Within r2SCAN, HfTiTa14 (Cmmm) is found to have an electric field gradient V_zz at Hf of 4.50 ×10²¹ V/m², an EFG asymmetry parameter η at the Hf site of 0.02, a magnitude of the Hf quadrupole coupling constant of 367 MHz, a highest ν_NQR(Hf) of 78.6 MHz, an electric field gradient V_zz at Ti of 1.02 ×10²¹ V/m² and an EFG asymmetry parameter η at the Ti site of 0.18.
C28H28N2O4 (P-1, no. 2) was studied in r²SCAN+rVV10, where its E_above_hull equals 210 meV atom⁻¹, its cohesive energy (E_coh) equals 4.99 eV/atom and its mass density equals 1.40 g/cc.
Within r2SCAN, Cu3MnS4 (Pmn21) is found to have a formation energy per atom of -0.46 eV/atom.
La2PdCuSi2 (P-6m2) was studied in r2SCAN, where its K_0 equals 91 GPa.
Within r2SCAN, Pd3Cu4Ag (I4/mmm, no. 139) is found to have an elastic constant C11 of 267 GPa, an elastic constant C12 of 67.3 GPa, an elastic constant C13 of 150 GPa, an elastic constant C33 of 182 GPa, an elastic constant C44 of 99.3 GPa and an elastic constant C66 of 16.9 GPa.
Within r2SCAN, Co2NiIr (I-4m2, no. 119) is found to have a nickel site moment of 0.79 μB and an iridium site moment of 0.91 μB.
Within r2SCAN, Pd2ZrGa (P63/mmc) is found to have a cell volume per atom of 17.1 Å3/atom.
RbCaCdBr5 (C2/c, no. 15) was studied in r²SCAN+rVV10, where its splitting of the top two valence bands equals 0.01 eV.
Within r2SCAN, Rb2AlHF4 (P4/mmm, no. 123) is found to have a m_h* (∥ c) of 2.4 mₑ.
Within r²SCAN+rVV10, KLi2OsBr8 (P-1, no. 2) is found to have a net magnetization of 0.00 μB/atom.
Sr4PdBi2Sb2 (C2/m, no. 12) was studied in r²SCAN+rVV10, where its cell volume per atom equals 32.8 Å3/atom.
Within r2SCAN, LaPd12Bi3 (P4/mmm, no. 123) is found to have an imaginary dielectric function ε_2 (interband only) at 3 eV of 13 and an imaginary dielectric function ε_2 (interband only) at 5 eV of 8.0.
SrYAuTe2Se (Cmcm, no. 63) was studied in r²SCAN+rVV10, where its electron band mass equals 0.70 mₑ.
Within r2SCAN, Ca2YRuO6 (Pc, no. 7) is found to have an electron band mass of 8.50 mₑ.
Within r²SCAN+rVV10, Y5AsTe5 (C2/m) is found to have a 4d-projected electron count per Y site in the occupied bands of 2.1, a 4s-projected electron count per As site in the occupied bands of 1.5, an E_F-referenced center of mass of the occupied As 4s partial DOS of -11.38 eV, a 4p-projected electron count per As site in the occupied bands of 4.0, an E_F-referenced center of mass of the occupied As 4p partial DOS of -3.32 eV and a 5s-projected electron count per Te site in the occupied bands of 1.7.
SrGeTeO6 (P-31c, no. 163) was studied in r2SCAN, where its 5p-projected electron count per Te site in the occupied bands equals 1.3, its tellurium 5p band centre (filled states only, valence band top at zero) equals -4.66 eV, its 2p-projected electron count per O site in the occupied bands equals 5.0 and its oxygen 2p band centre (filled states only, valence band top at zero) equals -1.84 eV.